Simulation summary

At the DSH level, Li2SiS3 (Cmc21, #36) (at 2 GPa) shows a computed energy gap of 5.06 eV.
At the r2SCAN level, barium zincate (Cmcm, #63) (keeping the SrZnO2 lattice) shows a computed energy gap of 3.38 eV.